Calculated properties

Ca2RuIrO6 [#12] by optB88-vdW (remark: doubtful) => formation energy -2.14 eV/atom
ZrTi2Fe2Cu [I4mm] by LDA => formation energy -0.30 eV/atom
CaNiSiGe2 [#107] by r2SCAN => formation energy -0.44 eV/atom
ZrIrAs [#44] by mBEEF (remark: doubtful: it includes the strain energy of another functional's geometry) => formation energy -1.03 eV/atom
Cs2In2As2O [#12] by MS-PBEl (remark: doubtful: it includes the strain energy of another functional's geometry) => formation energy -0.74 eV/atom
LaRh2CoGa4 [R-3m] by WC (remark: doubtful: it includes the strain energy of another functional's geometry) => formation energy -0.58 eV/atom
Sc3HfTiN4 [#12] by MACE-MPA-0 (machine-learned potential) => formation energy -1.71 eV/atom
BaCaPt [#129] by r2SCAN+SOC => formation energy -0.68 eV/atom
Ir2Co3 [#139] by PET-OMat-S (machine-learned potential) => formation energy 0.06 eV/atom
Au6Sn2Bi [#15] by PBEsol => formation energy -0.04 eV/atom
Cu2TlAlS4 [#82] by r2SCAN => formation energy -0.64 eV/atom
Cs2KRbTeSe5 [#8] by PBEsol => formation energy -0.83 eV/atom